According to PBE0-D3(BJ)//ωB97X-D3(BJ), the electron-induced cleavage of a free Mn(NH2)(CO)3 molecule into neutral Mn(CO)3, the NH2⁺ fragment ion and 2 outgoing electrons (remark: not checked against measurements; the double hybrid and the other functionals disagree) has a 0 K thermochemical limit for the reaction of 14.13 eV.
According to RPBE on rescaled r²SCAN geometries, I bound to the Ta vacancy in cubic CTa (space group Fm-3m, no. 225) (I next to 6 C, including the vacancy's formation, I taken from HI with release of H2, removed Ta referred to the pure element) (remark: not checked against measurements) has a dissolution energy neglecting zero-point vibrations of 10.08 eV and a zero-point-corrected dissolution energy (zero-point term from r²SCAN) of 10.11 eV.
According to r²SCAN on HSE06 geometries, a N-on-B antisite paired with H in an interstitial position (N_{B}–H_{i}) in h-BN (at the measured lattice, charge 0, spin 1/2, about Cs symmetry, nucleus: N with 1 N at 1.40 Å and 2 B at 1.44 to 1.48 Å, 1.4 Å from the atom with the most spin, mean of 2 alike) has a ¹⁴N nuclear quadrupole coupling constant of 3.76 MHz and a Voronoi spin population of the atom of 0.061 electrons.
According to optB88-vdW on rev-vdW-DF2 geometries, an ordered monolayer of the phosphonic acid C11H23O3P (R-PO(OH)2 → RPO3H* + ½ H2, R = undec-10-enyl) on Ni(111) (clean surface) (3.21 molecules per nm², 1 per cell) (remark: not checked against measurements; noisy by about 0.05 eV) has a substrate workfunction (WF) before SAM deposition of 5.39 eV.